Crystal & Case & Theory & Remark & Result \\
\hline
the gas-phase reaction Si(CH3)3(N(CH3)2) + Si(OCH3)(OSiH3)3 → Si(CH3)3(OCH3) + Si(OSiH3)3(N(CH3)2) & second reactant: a molecular model of a methoxy group; surface modeled: silica & r²SCAN-D4//ωB97X-D3(BJ) & not checked against measurements; part of the path wasn't followed, so the barrier may be higher & activation enthalpy at 298 K relative to the separated reactants on the singlet surface 64.1 kJ mol⁻¹ \\
gas-phase reaction B(NHMe)3 → BH(NHMe)2 + HN=CH2 & - & ωB97M-V//PBE0-D3(BJ) & not checked against measurements & one-step enthalpy of the transition state relative to the reactants at 298 K 317.0 kJ mol⁻¹; ΔG^‡ for one step at 298 K, 1 bar 321 kJ mol⁻¹; ΔG^‡ for one step at 500 K, 1 bar 324 kJ mol⁻¹; ΔG^‡ for one step at 700 K, 1 bar 327 kJ mol⁻¹ \\
the gas-phase reaction SnH3(NiPr2) → SnH2 + HNiPr2 & - & CCSD(T)//PBE0-D3(BJ) & not checked against measurements & one-step enthalpy of the transition state relative to the reactants at 298 K 175.6 kJ mol⁻¹ \\
the gas-phase addition WO2Cl2 + SiH2Cl2 → WO(SiH2ClO)Cl3 & - & CCSD(T)//ωB97X-D3(BJ) & not checked against measurements; its basis overbinds saddles with such heavy atoms, so the barrier is probably too low & activation enthalpy at 298 K relative to the separated reactants on the singlet surface 51.6 kJ mol⁻¹ \\
gas-phase reaction cyclo[CH2CH2CH2CHCH] → CpH + H2 & - & ωB97M(2)//PBE0-D3(BJ) & the same calculation in ωB97M-V missed its lab check on main-group barriers & Eyring activation enthalpy at 298 K (single step) 244.7 kJ mol⁻¹ \\
gas-phase reaction Hf(MeCp)Et3 → Hf(MeCp)HEt2 + C2H4 & - & r²SCAN-D4//ωB97M-V & not checked against measurements; the saddle lies below the separated products & one-step enthalpy of the transition state relative to the reactants at 298 K 103.6 kJ mol⁻¹ \\
gas-phase reaction InH2(nPr) → InH + C3H8 & - & r²SCAN-D4//PBE0-D3(BJ) & not checked against measurements & one-step enthalpy of the transition state relative to the reactants at 298 K 184.1 kJ mol⁻¹ \\
the gas-phase reaction Ru(allyl)2(cod) + NH3 → Ru(allyl)(NH2)(cod) + propene & cod: 1,5-cyclooctadiene & r²SCAN-D4//PBE0-D3(BJ) & not checked against measurements; the barrier from the reactants' complex may be much higher & apparent enthalpy barrier of the single step at 298 K, relative to infinitely separated reactants 139.0 kJ mol⁻¹ \\
gas-phase formation of SiH$_{2}$ClN(CH$_{3}$)$_{2}$ and HCl from SiH$_{2}$Cl$_{2}$ and HN(CH$_{3}$)$_{2}$ by protonolysis & - & CCSD(T)//ωB97X-D3(BJ) & the same calculation in ωB97M-V missed its lab check on activation energies; the saddle lies below the separated products & activation enthalpy at 298 K relative to the separated reactants on the singlet surface 2.0 kJ mol⁻¹ \\
gas-phase reaction Al(N(CH3)2)2Cp → AlH(N(CH3)2)Cp + CH3NCH2 & - & ωB97M-V//PBE0-D3(BJ) & this method missed its lab check on main-group barriers & Eyring activation enthalpy at 298 K (single step) 179.0 kJ mol⁻¹ \\
the gas-phase reaction Si(OEt)4 + H2O → Si(OH)(OEt)3 + EtOH & - & CCSD(T)//PBE0-D3(BJ) & not checked against measurements; the barrier from the reactants' complex may be much higher & apparent enthalpy barrier of the single step at 298 K, relative to infinitely separated reactants 90.1 kJ mol⁻¹ \\
gas-phase reaction P(NEtMe)3 + H2O → P(NEtMe)2(OH) + HNEtMe & - & ωB97M-V//PBE0-D3(BJ) & not checked against measurements; the barrier from the reactants' complex may be much higher & apparent enthalpy barrier of the single step at 298 K, relative to infinitely separated reactants 125.6 kJ mol⁻¹; single-step Gibbs energy of the transition state relative to separated reactants at 298 K and 1 bar 178 kJ mol⁻¹; single-step Gibbs energy of the transition state relative to separated reactants at 500 K and 1 bar 213 kJ mol⁻¹; single-step Gibbs energy of the transition state relative to separated reactants at 700 K and 1 bar 246 kJ mol⁻¹ \\
the gas-phase reaction SiMe(NMe2)3 + HF → SiMeF(NMe2)2 + HNMe2 & - & r²SCAN-D4//PBE0-D3(BJ) & not checked against measurements; the barrier from the reactants' complex may be much higher & apparent enthalpy barrier of the single step at 298 K, relative to infinitely separated reactants 9.5 kJ mol⁻¹ \\
gas-phase reaction TiCl4 + H2O → TiCl3(OH) + HCl & - & PBE0-D3(BJ) & not checked against measurements; the barrier from the reactants' complex may be much higher & apparent enthalpy barrier of the single step at 298 K, relative to infinitely separated reactants 36.2 kJ mol⁻¹; ΔS^‡ of the elementary step at 298 K and 1 bar, vs. separated reactants -129 J/(mol K) \\
gas-phase reaction Hf(NMe2)3(OtBu) → Hf(NMe2)3(OH) + Me2C=CH2 & - & PBE0-D3(BJ) & not checked against measurements & one-step enthalpy of the transition state relative to the reactants at 298 K 249.1 kJ mol⁻¹; entropy change from reactants to transition state at 298 K and 1 bar, one step 0 J/(mol K) \\
the gas-phase reaction Zr(NEt2)4 + HF → ZrF(NEt2)3 + HNEt2 & - & ωB97M(2)//PBE0-D3(BJ) & not checked against measurements; the reactants first form a complex; the barrier from the reactants' complex may be much higher & apparent enthalpy barrier of the single step at 298 K, relative to infinitely separated reactants -40.4 kJ mol⁻¹ \\